DFT results

gaseous InMe(OH)2⁺ (doublet, cation of: dihydroxo(methyl)indium) was studied in ωB97X-D3(BJ), where its Hirshfeld charge of the indium atom equals 0.96 e, its Hirshfeld charge of the methyl ligand equals 0.08 e, its Hirshfeld q(OH) per ligand equals -0.02 e, its Hirshfeld spin population ρ_spin(In) equals -0.01, its Hirshfeld spin population on the methyl ligand equals -0.01 and its spin population of each hydroxido ligand (Hirshfeld) equals 0.51.

Within rev-vdW-DF2//r²SCAN+rVV10, BCl3 adsorbed on monolayer WS2 (freestanding) (coverage 0.72 per nm², intact) (remark: not checked against measurements) is found to have an adsorption energy, negative when adsorption is favourable of -0.34 eV.

A Zn atom (bonded to 4 O; 3.79 Å from the defect) at an O vacancy (charge 0; the missing O was bonded to 4 Zn; nearest metals Zn at 1.6 Å, Zn at 1.7 Å, Zn at 1.8 Å, Zn at 1.9 Å and Zn at 2.7 Å) in amorphous phase of In-Ga-Zn-O with 1:3:6 cation stoichiometry was studied in LAK on r²SCAN geometries (remark: such values missed their lab check; a learned potential made the glass), where its ⁶⁷Zn C_Q equals -17.7 MHz.

Within r²SCAN-D4//ωB97X-D3(BJ), the reaction SeCl(NCO)(g) → Se(NCO)(g) + Cl(g) (remark: not checked against measurements) is found to have a ΔE_diss(0 K) of 2.52 eV.

one NO molecule on free-standing monolayer h-BN with a triangular nine-atom hole (six B and three N) whose 9 rim atoms each carry one H (at the transition state for passing through) was studied in rev-vdW-DF2 on r²SCAN+rVV10 geometries, where its net spin magnetic moment μ_s equals 1 μ_B.

The F interstitial in zinc-blende Si0.5Ge0.5 (an ordered alloy, charge -1, C3v symmetry, atom: the defect's F, with 1 Si as neighbours) was studied in r²SCAN (remark: the cell may be too small; may depend on the cell's size and k-points), where its on-site force constant along the stiffest axis (all other atoms fixed) equals 6.45 eV/Å², its on-site IFC (intermediate axis, other atoms fixed) equals 4.21 eV/Å² and its lowest eigenvalue of the single-atom Hessian (all other atoms frozen) equals 4.20 eV/Å².

Tetrakis(dimethylamido)hafnium adsorbed on a full inhibitor layer of acetic acid (bound by AcOH + OH* → C2H3O2* + H2O; 5.4 per nm²) on amorphous Al2O3 surface with an OH density of 7.2 nm⁻² (1.11 nm² cell) was studied in transition-state theory on ωB97M-V//r²SCAN+rVV10 (remark: not checked against measurements; one patch of a glass that a learned potential made; the reference layer relaxed to a lower form; the slab has a lower form; with estimated vibrations), where its 150 °C rate constant for desorption as the intact molecule, as log10(k/s⁻¹) equals 10.1 and its 250 °C rate constant for desorption as the intact molecule, as log10(k/s⁻¹) equals 12.4.

Lu vacancy in Al2Lu (space group Fd-3m) was studied in PBEsol + dilute-defect thermodynamics (remark: not checked against measurements), where its effective energy of formation of the defect at low temperature, stoichiometric crystal equals 2.01 eV.